{"compound": "4H-SiC(0001) slab with every top-layer silicon atom terminated by one OH group", "system": "reaction O-H* + Hf(NEtMe)4 → O-Hf(NEtMe)3* + HNEtMe (Hf(NEtMe)4 = tetrakis(ethylmethylamido)hafnium), 1.80 nm² cell, gas at 10 Pa", "method": "transition-state theory on ωB97M-V//r²SCAN+rVV10", "remark": "r2SCAN+rVV10 missed its lab check on sticking probabilities; on the hexagonally stacked one of this polytype's two terraces", "log10 of the net rate per site in s⁻¹ at 150 °C, ignoring competing reactions": 3.6, "log10 of the net rate per site in s⁻¹ at 250 °C, ignoring competing reactions": 2.4, "log10 of the net rate per site in s⁻¹ at 350 °C, ignoring competing reactions": 1.5, "log10 of the net rate per site in s⁻¹ at 450 °C, ignoring competing reactions": 0.9}
{"compound": "bare copper(111)", "system": "reaction [C6H6N]* + SiH(NMe2)3 → NMe2* + [C6H6N]SiH(NMe2)2 (SiH(NMe2)3 = tris(dimethylamino)silane) at a full inhibitor layer of aniline (bound by aniline → C6H6N* + ½ H2; 5.4 per nm²), 1.48 nm² cell, gas at 10 Pa", "method": "transition-state theory on rev-vdW-DF2//r²SCAN+rVV10", "remark": "not checked against measurements; a higher saddle may lie on the way; a surface atom is drawn up, over an unknown barrier; an inhibitor lifts off the surface, over an unknown barrier; from a constrained structure, not a true saddle; with estimated vibrations", "Arrhenius activation energy Ea with the adsorbed state as initial state, T = 250 °C [eV]": 1.83, "log10[k(250 °C)/s⁻¹] for the adsorbed precursor state reacting": -5.5, "log kb (base 10, backward reaction, s⁻¹) at 250 °C": 7.1, "decadic logarithm of the reaction probability per incident molecule at 250 °C": -21.4}